First-principles data

crystal & case & theory & remark & result \\
\hline
polar o-Hf$_{0.5}$Zr$_{0.5}$O$_{2}$ with 6.25% of the cations replaced by Lu and 1.56% of the O sites left vacant as compensation & (001) film, 0% biaxial strain, Hf$_{15}$Zr$_{15}$Lu$_{2}$O$_{63}$ SQS cell, homogeneous polarization switching via the tetragonal phase & HSE06 on r²SCAN+rVV10 geometries & not checked against measurements & ferroelectric switching barrier 45.5 meV per formula unit \\
monoclinic HfO$_{2}$ & defect pair of a vacant oxygen site and a substitutional yttrium impurity at the hafnium site, on O bonded to 3 Hf at 2.08 Å on average, magnetization 0 μB per cell at charge -1 and 1 μB per cell at charge -2 & HISS & the pair isn't bound at some charges; from an extrapolated curve; such values missed their lab check & reorganization energy in charge state -2, from the optimized geometry of charge state -1 0.79 eV; S (q = -2, from the q = -1 geometry) 19 \\
Si(100)-2×1 saturated with one NH$_{2}$ and one H per dimer (NH$_{2}$ groups aligned on one side of the row) & band of the antisymmetric C-H stretch of CH3 bonded to C (6 modes per cell) at the reacting site after the step N-H* + Hf(NEtMe)4 → N-Hf(NEtMe)3* + HNEtMe, 1.2 nm² supercell & PBEsol & the product may have lower forms & intensity-weighted mean harmonic frequency 3020 cm^-1 \\
hexagonal GaN & defect pair of a substitutional oxygen impurity at the nitrogen site and a substitutional lithium impurity at the gallium site, charge +1, spin 1, about C1 symmetry, nucleus: Ga with 4 N at 1.92 to 1.95 Å, 1.95 Å from the atom with the most spin & r²SCAN on HSE06 geometries & - & ⁶⁹Ga quadrupolar coupling constant C$_{Q}$ 10.9 MHz; Voronoi spin population of the atom -0.007 electrons \\